Simulation summary

HSE06 on r²SCAN geometries run on a-InGaZnO (In:Ga:Zn = 2:1:3), In atom (neighbours O at 2.09, 2.20, 2.21, 2.21, 2.25 and 2.27 Å; nearest metal Zn at 3.03 Å; 3.64 Å from the defect) at an O vacancy (charge +1; the missing O was bonded to 2 In and 2 Zn; nearest metals Zn at 2.0 Å, In at 2.0 Å, In at 2.4 Å, Zn at 2.8 Å and In at 3.4 Å) (remark: a learned potential made the glass; it may ionize in a larger cell; this form is never the stable one in HSE06) finished: site-projected s spin magnetisation (PAW sphere) = 0.004 electrons, on-site p spin magnetisation within the PAW radius = 0.000 electrons, d-projected spin population within the atomic PAW sphere = 0.000 electrons
transition-state theory with Eckart tunneling on PBE0-D3(BJ)//ωB97X-D3(BJ) run on gas-phase ligand exchange between WCl6 and SiH2Cl2 to form WHCl5 and SiHCl3 (remark: not checked against measurements) finished: log10(k_∞/cm³ molecule⁻¹ s⁻¹) at 100 °C = -27.4, log10(k_∞/cm³ molecule⁻¹ s⁻¹) at 200 °C = -24.7, log10(k_∞/cm³ molecule⁻¹ s⁻¹) at 300 °C = -23.0, log10(k_∞/cm³ molecule⁻¹ s⁻¹) at 400 °C = -21.7
r²SCAN run on low-density a-InGaZnO4 (ρ = 4.75 g/cm³), O atom (bonded to 1 Ga and 2 Zn; 3.82 Å from the defect) at interstitial H (charge -1; as a hydroxyl; nearest metals Ga at 2.3 Å, Zn at 2.4 Å, In at 2.6 Å, Zn at 2.9 Å and In at 3.0 Å) (remark: such values missed their lab check; a learned potential made the glass; metals trap two of the electrons, and in HSE06 such forms are almost never as stable as charge +1) finished: C_Q(¹⁷O) = 4.68 MHz, electric-field-gradient (EFG) asymmetry η = 0.38
r²SCAN ΔSCF on r²SCAN+rVV10 geometries run on Co(0001) (clean surface), surface Co atom (bonded to 9 Co, and to C of the adsorbate; level with the adsorbate-free surface's top heavy atom; one of 3 alike) beside reacted SiMe3Cl (split into C2H6Si (on Co), CH3 (on Co) and Cl (on Co)), coverage = 1.19/nm2 (remark: its lab check passed, but had no case like this; its calibration, in a metal, may not carry over; other products may be lower; about the mean of a spin-split line) finished: Co 2p3/2 core-level binding energy (CLBE, Fermi-level reference, aligned to one measured peak) = 778.36 eV